Calculated properties

compound; symmetry; system; method; remark; result
MgZnCd4S2Se4; Cm; -; HSE06; -; "ρ 4.842 g/cm³; mean nearest-neighbor separation 2.517 Å; lattice parameter a 21.92 Å; b-axis length 4.196 Å; c-axis length 6.855 Å; angle β between the conventional lattice vectors a and c 90.17 °"
Ti2Pt2Se5Te3; P3m1; neutral Se vacancy (site 4 of 5), 36-atom cell; rVV10; -; "density of states N(E) averaged over approximately E_F ± 0.4 eV 0.562 states/eV per atom; electron spin polarization in an energy window around E_F 7.88 %; total spin moment per cell 0.506 Bohr magnetons; largest atomic spin magnetic moment 0.169 Bohr magnetons"
V5P3 (vanadium phosphide); P63/mcm; C substitutional on P, 1 in 12; r2SCAN+D3(BJ)-ATM+SOC; -; density of states N(E) averaged over approximately E_F ± 0.4 eV 0.794 states/eV per atom
SrLaGe4; I-4m2; (100) surface, 11.2 Å film; HSE06; -; WF 3.28 eV
Hf11ZrFe2Ni2 intermetallic; Amm2; -; r2SCAN; doubtful: it includes the strain energy of another functional's geometry; E_f -0.06 eV atom⁻¹
NaFeO6I; P312; (11-20) surface plane, 5.0 Å film; HISS; -; computed energy band gap 3.74 eV
TaNbCu2Al2 intermetallic; Amm2; neutral Nb vacancy, 36-atom cell; r2SCAN+SOC; doubtful: the average over energy may be far from the value at the Fermi level itself, and can even change the other way; density of states N(E) averaged over approximately E_F ± 0.4 eV 0.544 states/eV per atom
AgCrO3F; C2/m; -; HSE06+D3(BJ); -; "computed maximum bandgap in the neighbourhood of the Fermi energy 3.208 eV; computed energy gap between occupied and unoccupied states 3.208 eV"